At the DFT (PBEsol) level, Pb_{Ta} in monoclinic LaTaO4 (No. 14) (25% Pb substitution) shows a M_tot per cell of 0.963 μ_B and a max. atomic spin moment m_s of 0.137 μ_B. According to HSE06+D3(BJ), Ti3Se4STe (No. 8) (remark: doubtful: it includes the strain energy of another functional's geometry) has a mixing enthalpy with respect to P31m Ti3S5Te and P31m Ti3Se5Te of -0.932 meV per atom. According to DFT-LDA, the (0 1 0) surface plane of Pt6Ni5Si (No. 65) (17.3 Å slab) has a work function φ of 5.40 eV. According to DFT (PBEsol), Fe_{Cu} in KCuF3 (No. 221) (1 in every 7 substituted) (remark: doubtful: two programs disagree under PBEsol) has a density of electronic states g(E) within roughly 0.4 eV on either side of the Fermi level of 0.354 states/eV per atom, a spin polarization near the Fermi level of 1.15 % and a M_tot per cell of 0.141 μ_B. At the DFT (PBEsol) level, Ba8Zn4N4SbAs2P (Cm) shows a heat of formation of -0.79 eV per atom. According to r2SCAN+rVV10, S_{Se} in AgCuCdSnSe4 (No. 82) (1 in every 20 substituted) has a calculated E_LUMO − E_HOMO of 0.020 eV. At the r2SCAN meta-GGA level, the (0 0 1) surface plane of Ir3Co4 (No. 139) (12.2 Å slab) shows a work function φ of 5.07 eV. At the HSE06 hybrid DFT level, a (110) slab of ThSb (roughly 11 Å in thickness, outermost Th sites occupied by La) shows a density of electronic states g(E) within roughly 0.2 eV on either side of the Fermi level of 0.589 states/eV per atom. At the PBEsol+DMFT level, MnFeAl2 (Cmcm) shows a max. long-lived d moment (PM state) of 2.153 μ_B and a largest equal-time local magnetic moment of any d shell of 2.625 μ_B. According to DFT (PBEsol), Ni_{Pd}^0 in PdNiIn2 (No. 225) (32-atom supercell, referenced to the pure elements) has an E_f of 0.73 eV. According to HSE03, Nb_{Sc} (9-fold site) in Sc5Si2Sb (No. 69) (1 in every 20 substituted) has a density of electronic states g(E) within roughly 0.4 eV on either side of the Fermi level of 0.865 states/eV per atom. According to DFT (PBEsol), As_{Ge} in La5Rh2Ge (No. 69) (1 in every 4 substituted) has a substitutional energy of -0.91 eV. According to r2SCAN meta-GGA, the (0 1 0) surface plane of Pt5Al (No. 65) (5.8 Å slab) has a density of electronic states g(E) within roughly 0.2 eV on either side of the Fermi level of 0.753 states/eV per atom. At the MS1 level, Ag_{V} (6-fold site) in V3B2 (No. 127) (1 in every 18 substituted) shows a density of electronic states g(E) within roughly 0.4 eV on either side of the Fermi level of 0.414 states/eV per atom. According to DFT (PBEsol), Mg2NiAl3 (No. 194) has a density of electronic states g(E) within roughly 0.4 eV on either side of the Fermi level of 0.330 states/eV per atom, a Hill-averaged shear modulus G_H of 50.25 GPa, an isotropic Young's modulus in the Voigt–Reuss–Hill (VRH) scheme of 126.3 GPa, a C11 of 149.6 GPa, a C12 of 59.37 GPa and a C13 of 44.91 GPa. According to HSE06 hybrid DFT, Al substituting for In (12-fold site) in LaAuIn5 (P4/mmm) (1 in 20) has a density of electronic states g(E) within roughly 0.4 eV on either side of the Fermi level of 0.369 states/eV per atom.